First-principles data

r2SCAN meta-GGA run on a-InGaZnO4 obtained at a quenching rate of 270 K ps⁻¹, Ga atom (neighbours O at 1.81, 1.85 and 1.99 Å; H at 1.55 Å; nearest metal Zn at 2.70 Å; 1.55 Å from the defect) at interstitial H (charge -1; as H on metal; nearest metals Ga at 1.6 Å, Zn at 3.0 Å, In at 3.0 Å, Zn at 3.1 Å and Ga at 3.2 Å) (remark: such values missed their lab check; a learned potential made the glass; usually not the lowest form at this charge; includes a lasting rearrangement of the glass) finished: ⁷¹Ga C_Q = 33.7 MHz, quadrupole asymmetry parameter η = 0.68
r2SCAN+rVV10 run on hydroxylated α-Al2O3(0001), with 15.3 bridging OH per nm², reaction O-H* + SiMe3(OMe) → O-SiMe3* + MeOH (first ligand exchange), 1.37 nm² cell (remark: this method missed its lab check on barriers) finished: surface reaction barrier from the adsorbed reactant, E_act = 1.60 eV, ETS relative to separated reactants = 0.88 eV, ΔE‡_rev (referenced to an intermediate) = 0.18 eV, ΔE‡_overall, largest rise from any state to a subsequent one, desorption step included = 2.31 eV
r2SCAN-D4//PBE0-D3(BJ) run on gas-phase reaction W(NtBu)2(NMe2)2 → W(NtBu)2(NMe2) + NMe2 (remark: not checked against measurements) finished: bond dissociation enthalpy at 298 K = 334.7 kJ/mol
harmonic transition-state theory on r2SCAN+rVV10//rev-vdW-DF2 run on conversion of surface-bound SiH4 to surface-bound SiH3 and one H adatom on Rh(111) with acac preadsorbed at an areal density of 1.3 nm⁻², 1.57 nm² cell, acac: acetylacetonate (remark: the same calculation in rev-vdW-DF2 missed its lab check on clean surfaces' barriers; the path may rise further; only an estimate, as no saddle converged; the slab's lower magnetic state isn't used; further bonds break past the saddle) finished: log10 of the probability of reaction per impinging gas molecule at 300 °C, provided the layer does not block it = -0.6